Simulation summary

An In atom (bonded to 5 O and 1 H; to 6 O without the defect; 2.19 Å from the defect) at an O vacancy holding one H (charge +1; as H on metal; the missing O was bonded to 3 In; nearest metals In at 2.1 Å, In at 2.1 Å, In at 2.2 Å, Zn at 2.9 Å and Ga at 3.4 Å) in amorphous InGaZnO4 (cooled at 3 K/ps) was studied in HSE06 on r2SCAN geometries (remark: such values missed their lab check, which had only other elements; a learned potential made the glass), where its quadrupole coupling C_Q of ¹¹⁵In equals -223 MHz.